At the r2SCAN+rVV10 level, Ag2Cu2Sn (P4/m) shows a bulk elastic modulus of 116 GPa.